At the MS1 level, Rb2MnI6 (Fm-3m) (on the lattice of K2MnI6) shows a largest spin moment on one atom of 3.339 μB.